ZrRuO4 [I41md] | DFT-PBE | density of states within about 0.4 eV of the Fermi level 0.535 states/eV per atom
tetragonal hafnium monocarbide [I4/mmm, No. 139], ε_biaxial = +0.5%, strain plane (001) | DFT-PBEsol | lattice constant a 3.272 Å | lattice constant c 4.596 Å
orthorhombic ordered Sc0.8Al0.2N [Immm, No. 71] | DFT-PBEsol | shear modulus (Hill average) 161.9 GPa | Young's modulus (Hill average) 389.4 GPa | Poisson's ratio (Hill average) 0.203 | longitudinal speed of sound in a polycrystal 10.04 km/s | transverse speed of sound in a polycrystal 6.132 km/s | elastic Debye temperature 915.6 K
cubic indium(II) telluride [Fm-3m, No. 225] | DFT-r2SCAN | density of states within about 0.4 eV of the Fermi level 0.433 states/eV per atom
MgCd2Zn2Te5 [Imm2], (010) surface, 8.9 Å film | DFT-r2SCAN | ionization potential 5.56 eV
monoclinic ordered W0.5Mo0.5Se2 [Cm, No. 8], free-standing 2D crystal, layer count 2 | r2SCAN+D3(BJ) | cleavage energy 0.46 J/m2
InAlPSb [P3m1], (11-20) surface, 4.3 Å film | WC | theoretical band gap 1.51 eV
orthorhombic MgFeF4 (100) surface [Cmmm, No. 65], 10.0 Å thick | HSEsol | largest spin moment on one atom 3.733 μB
Ge2TiSnO6 [R3m], Nb substituting for Ti, 1 in 4 | DFT-PBE | lattice constant a 5.698 Å | lattice constant c 14.51 Å | mean distance from the doped site to its 6 nearest neighbours 2.029 Å | change in volume per atom 1.845 %
Ru2Cl3Br3 [Amm2], neutral Ru-on-Cl antisite (site 1 of 2), 32-atom cell, from the pure elements | rev-vdW-DF2 | formation energy 4.70 eV
CaF2-type platinum dialuminide (111) surface, 10.2 Å thick | DFT-PBEsol | work function 4.27 eV
BN [Fmm2], sheet, 1 layer | DFT (LDA) | ionization potential 6.12 eV
wurtzite cadmium(II) selenide | BLYP+D3(BJ) | formation energy -0.57 eV/atom [measured: formation enthalpy = -136 kJ/mol (α (hexagonal), 298 K)]
TaNbCN [P3m1], O substituting for N, 25% O | DFT-r2SCAN | lattice constant a 2.994 Å | lattice constant c 5.760 Å | mean distance from the doped site to its 6 nearest neighbours 2.287 Å | change in volume per atom 0.141 %
rhombohedral In2GaAl2As5 [R3m, No. 160] | PET-OMAD-S (machine-learned potential) | elastic constant C44 25.73 GPa
tetragonal CoNiSi4 [P4/mmm, No. 123] | DFT-PBE (remark: doubtful: it includes the strain energy of another functional's geometry) | formation energy -0.41 eV/atom